an optimally tuned hybrid (PBE-based) predicts that the lead oxide PbO (space group P4/nmm, No. 129) has a tuned short-range Fock exchange fraction α of 16.9 % and a WF spread Ω for the orbital used to tune the hybrid of 1.57 Å².
an optimally tuned hybrid (PBE-based) predicts that the lithium silver chromium oxide Li₃AgCr₂O₈ (space group P-4, No. 81) has a tuned short-range Fock exchange fraction α of 38.5 % and a WF spread Ω for the orbital used to tune the hybrid of 0.82 Å².
an optimally tuned hybrid (PBE-based) predicts that Na4HgSb2 (space group R-3m) has a tuned short-range Fock exchange fraction α of 33.7 % and a WF spread Ω for the orbital used to tune the hybrid of 3.98 Å².
an optimally tuned hybrid (PBE-based) predicts that SrHfSeS₂ (space group Pnma, No. 62) has a tuned short-range Fock exchange fraction α of 35.0 % and a WF spread Ω for the orbital used to tune the hybrid of 2.65 Å².
an optimally tuned hybrid (PBE-based) predicts that the lead mercury bromide Pb₂HgBr₆ (space group P-1, No. 2) has a tuned short-range Fock exchange fraction α of 38.5 % and a WF spread Ω for the orbital used to tune the hybrid of 2.04 Å².
an optimally tuned hybrid (PBE-based) gives SbSI (space group Pnma, No. 62) a tuned short-range Fock exchange fraction α of 32.5 % and a WF spread Ω for the orbital used to tune the hybrid of 3.03 Å².
an optimally tuned hybrid (PBE-based) predicts that the lithium rhenium oxide Li₅ReO₆ (space group C2/m, No. 12) has a tuned short-range Fock exchange fraction α of 22.3 % and a WF spread Ω for the orbital used to tune the hybrid of 1.08 Å².
an optimally tuned hybrid (PBE-based) predicts that the cesium zirconium chloride Cs₂ZrCl₆ (space group Fm-3m, No. 225) has a tuned short-range Fock exchange fraction α of 43.3 % and a WF spread Ω for the orbital used to tune the hybrid of 1.74 Å².
an optimally tuned hybrid (PBE-based) predicts that Bi(HF₂)₃ (space group Pm-3, No. 200) has a tuned short-range Fock exchange fraction α of 41.4 % and a WF spread Ω for the orbital used to tune the hybrid of 0.54 Å².
an optimally tuned hybrid (PBE-based) predicts that HgIBr (space group Pmmn, No. 59) has a tuned short-range Fock exchange fraction α of 39.8 % and a WF spread Ω for the orbital used to tune the hybrid of 2.38 Å².
an optimally tuned hybrid (PBE-based) gives AlAsO₄ (space group Cmmm, No. 65) a tuned short-range Fock exchange fraction α of 27.1 % and a WF spread Ω for the orbital used to tune the hybrid of 0.78 Å².
an optimally tuned hybrid (PBE-based) predicts that the cesium rubidium molybdenum oxide Cs₂Rb₂MoO₅ (space group C2, No. 5) has a tuned short-range Fock exchange fraction α of 20.4 % and a WF spread Ω for the orbital used to tune the hybrid of 3.01 Å².
an optimally tuned hybrid (PBE-based) gives the hafnium sulfide HfS₃ (space group P2₁/m, No. 11) a tuned short-range Fock exchange fraction α of 25.9 % and a WF spread Ω for the orbital used to tune the hybrid of 2.32 Å².
an optimally tuned hybrid (PBE-based) gives Cs2HfI6 (space group Fm-3m) a tuned short-range Fock exchange fraction α of 45.0 % and a WF spread Ω for the orbital used to tune the hybrid of 2.71 Å².
an optimally tuned hybrid (PBE-based) gives the cesium molybdenum selenide Cs₂MoSe₄ (space group Pnma, No. 62) a tuned short-range Fock exchange fraction α of 26.0 % and a WF spread Ω for the orbital used to tune the hybrid of 2.98 Å².
an optimally tuned hybrid (PBE-based) predicts that Rb4ZnSbCl3 (space group Pmn21) has a tuned short-range Fock exchange fraction α of 26.9 % and a WF spread Ω for the orbital used to tune the hybrid of 4.37 Å².
an optimally tuned hybrid (PBE-based) gives the bismuth aluminum oxide Bi₂Al₄O₉ (space group Pbam, No. 55) a tuned short-range Fock exchange fraction α of 33.2 % and a WF spread Ω for the orbital used to tune the hybrid of 1.06 Å².
an optimally tuned hybrid (PBE-based) predicts that Li3BeTeCl3 (space group R3m) has a tuned short-range Fock exchange fraction α of 45.3 % and a WF spread Ω for the orbital used to tune the hybrid of 4.81 Å².
an optimally tuned hybrid (PBE-based) gives the strontium zinc tin selenide SrZnSnSe₄ (space group Ama2, No. 40) a tuned short-range Fock exchange fraction α of 34.3 % and a WF spread Ω for the orbital used to tune the hybrid of 2.44 Å².
an optimally tuned hybrid (PBE-based) predicts that 4H-PbI₂ has a tuned short-range Fock exchange fraction α of 37.0 % and a WF spread Ω for the orbital used to tune the hybrid of 3.56 Å².
an optimally tuned hybrid (PBE-based) predicts that the calcium zinc nitride CaZn₂N₂ (space group P-3m1, No. 164) has a tuned short-range Fock exchange fraction α of 16.7 % and a WF spread Ω for the orbital used to tune the hybrid of 1.76 Å².
an optimally tuned hybrid (PBE-based) predicts that orthorhombic SrSnO₃ (space group Pnma, No. 62) has a tuned short-range Fock exchange fraction α of 25.1 % and a WF spread Ω for the orbital used to tune the hybrid of 1.14 Å².
an optimally tuned hybrid (PBE-based) predicts that MgSnN2 (space group I-42d) has a tuned short-range Fock exchange fraction α of 20.1 % and a WF spread Ω for the orbital used to tune the hybrid of 1.42 Å².
an optimally tuned hybrid (PBE-based) predicts that Ga₃Ge₄P₃ (space group Imm2, No. 44) has a tuned short-range Fock exchange fraction α of 24.2 % and a WF spread Ω for the orbital used to tune the hybrid of 4.11 Å².